First-principles data

bare Ni(110), recoil ejection of Ni from the surface, kick along the outward normal to the Ni atom, which has 7 Ni-Ni bonds to the surface and is outermost, 0.68 nm² cell at 0 K | PBEsol on r2SCAN geometries (remark: the same calculation in r2SCAN missed its lab check on differences between elements' cohesive energies) | unrelaxed removal energy of neutral Ni (all atoms fixed) 6.00 eV
pristine Cu(111), O atom (bonded to H and Si, and to Cu of the surface) of intact adsorbed SiMe3(OH), 1.14 nm⁻² coverage | r2SCAN ΔSCF on r2SCAN+rVV10 geometries (remark: its lab check passed, but had no case like this) | O 1s BE (vs. EF, one-point calibration to experiment) 532.40 eV
HfZrO4 (hafnium zirconate) in Pc, defect pair of Sr substituting for Hf and C substituting for O, polar orthorhombic phase, Hf and Zr in alternate (001) planes, charge -1, spin 1/2, on the O site with 2 Hf and 1 Zr at a mean 2.11 Å, about C1 symmetry, nucleus: O with 2 Zr at 2.05 to 2.18 Å and 1 Hf at 2.12 Å, 2.83 Å from the atom with the most spin | r2SCAN on HSE06 geometries | oxygen-17 quadrupole coupling constant (QCC) 1.86 MHz | net spin within the atom's Voronoi cell 0.027 electrons
antipolar orthorhombic (Pbca) ZrO2 with N on 3.12% of the anion sites and compensating vacancies on 1.56% of the O sites, clamped to the polar phase's (001) plane at -2% biaxial strain, in its own lowest orientation, Zr32O61N2 cell | PBEsol (remark: not checked against measurements) | shortest lattice parameter of the pseudocubic cell 4.953 Å | second-longest pseudocubic lattice parameter 5.146 Å | maximum pseudocubic lattice parameter 5.259 Å
P21/c monoclinic phase of ZrO2 with Ba dopants on 6.25% of cation sites and Nb co-dopants on 12.5%, relaxed lattice parameters and positions (zero stress), one Zr26Nb4Ba2O64 SQS, no configurational averaging | r2SCAN+rVV10 | mass per unit volume 5.890 g/cm³ | effective polar optical phonon frequency 312 cm⁻¹
AlSb (F-43m) with 6.25% of the Sb atoms replaced by Te (1.1×10²¹ cm⁻³), regular array of uncharged dopant atoms, r2SCAN+rVV10-optimized cell of the undoped host, spin-orbit effects omitted | TASK on r2SCAN geometries (remark: the same calculation in HSE06 missed its lab check; the sampled k-points may miss some valleys) | EF − EV 2.345 eV | optical effective mass of electrons m*_opt 0.431 mₑ | bare plasma frequency ωp 1.85 eV
prereaction complex for the ligand exchange HfH2Cl2(g) + BH3(g) → HfH3Cl(g) + BH2Cl(g), in the singlet electronic state | r2SCAN-D4//ωB97X-D3(BJ) (remark: not checked against measurements) | H(298 K) − ΣH(free reactants, 298 K) -242.2 kJ/mol
cleavage of fluorine from surface-bound AlF3, with AlF2 and F both staying adsorbed, on NiAl(100) terminated by aluminum | r2SCAN+rVV10//rev-vdW-DF2 (remark: this method puts whole depositions too far uphill) | ΔE of reaction with adsorbates at infinite separation 0.23 eV
AlSb (aluminium antimonide) in F-43m, Sb primary knock-on atom (PKA), E_PKA = 13.1 eV, single run, coordination 4 Al, 144-atom box, 0 K, recoil angle ≈3° to [111] and 68° to a PKA-to-neighbor bond vector, impact parameter b = 2.3 Å for Al 4.6 Å ahead | r2SCAN molecular dynamics | time at which the potential energy reaches its maximum 216.0 fs | distance between the recoiling atom and its original site at the time of maximum PE 4.35 Å | shortest Al-Al interatomic distance in the supercell during the trajectory 2.30 Å | minimum Al–Sb distance reached in the cell 2.36 Å | shortest Sb-Sb interatomic distance in the supercell during the trajectory 2.53 Å
R3m-phase InGaZnO4 doped on the Zn site at Mn/(Mn + Zn) = 11.1 at.% (1.4×10²¹ Mn atoms/cm³), non-SOC calculation, crystal with distinct Ga and Zn layers, ordered array of charge-neutral dopants, undoped lattice constants from r2SCAN | HSE06 on r2SCAN geometries (remark: not checked against measurements) | calculated host bandgap before doping 2.995 eV | calculated bandgap from the top of the filled bands to the bottom of the empty bands in the doped cell, on the sampled k-mesh 1.546 eV
Ge(100)-(2×1), with one OH and one H on each dimer, and every OH on the same side of the row, reaction O-H* + AlMe2(OiPr) → O-AlMe(OiPr)* + CH4 (first ligand exchange), 1.28 nm² cell | transition-state theory on r2SCAN+rVV10 (remark: this method missed its lab check on barriers) | log10 k (s⁻¹) for barrier crossing from the adsorbed state, 100 °C 2.0 | log10 k (s⁻¹) for barrier crossing from the adsorbed state, 200 °C 4.4 | log10 k (s⁻¹) for barrier crossing from the adsorbed state, 300 °C 6.0 | log10 k (s⁻¹) for barrier crossing from the adsorbed state, 400 °C 7.1
amorphous SnO2 network, reaction Sn-O + HCl → Sn-Cl + H-O of one molecule with one Sn-O bond, one site chosen for a low-lying TS, d(Sn–O) = 1.92 Å, ∠Sn–O–Sn = 140°, 6 O on the attacked Sn, 2 Sn on the leaving O | PBE0-D3(BJ) on r2SCAN+rVV10 geometries (remark: a learned potential made the glass; the molecule falls apart with no barrier; the attacked bond doesn't fully break) | calculated cell bandgap at the Γ point after the reaction 2.81 eV
reaction CHCHC* → CHC* + CH* on Ni-terminated δ-Ni2Si(100) (axes b < a < c) precovered with 15.3 Si per nm², 1.05 nm² surface supercell | r2SCAN+rVV10//rev-vdW-DF2 (remark: the same calculation in rev-vdW-DF2 missed its lab check on clean surfaces' barriers; the surface itself rearranges) | forward barrier Ea,fwd, referenced to the adsorbed reactant 2.25 eV | ETS − E(separately adsorbed products) 2.36 eV | ΔETS relative to the clean surface (gas-phase reference for both) 0.34 eV
beta-Ga2O3 in C2/m, C on O's site next to Fe on Ga's site, charge +3, spin 2, on the Ga site with 6 O at a mean 2.00 Å and the O site with 3 Ga at a mean 1.87 Å, about Cs symmetry, nucleus: Ga with 5 O at 1.88 to 2.03 Å, 3.52 Å from the atom with the most spin, mean of 2 alike | DD-PBE0 on HSE06 geometries (remark: the isotropic part lacks core polarization) | gallium-69 contact hyperfine constant 7.33 MHz | Ga-69 dipolar hyperfine constant A_dip (A∥ = A_iso + 2A_dip) 0.67 MHz
theta-aluminum(III) oxide, defect pair of Si substituting for Al and Hf substituting for Al, charge -1, spin 1/2, on the Al site with 4 O at a mean 1.77 Å and the Al site with 6 O at a mean 1.93 Å, about Cs symmetry, nucleus: Al with 6 O at 1.78 to 1.98 Å, 3.08 Å from the atom with the most spin, mean of 2 alike | HSE06 | quadrupole coupling constant CQ(²⁷Al) -5.78 MHz | quadrupole asymmetry parameter 0.20 | net spin within the atom's Voronoi cell 0.008 electrons | s contribution to the site's PAW-sphere spin magnetisation 0.005 electrons | p-projected spin magnetization within the atom's PAW sphere 0.003 electrons | atomic d spin population ρd (PAW sphere) 0.001 electrons
one antimony atom adsorbed on a graphene sheet | PBEsol (remark: the same calculation in r2SCAN+rVV10 missed its lab check on barriers; a barrier under about 0.01 eV isn't resolved) | adatom migration barrier for hopping in the most favorable direction 0.001 eV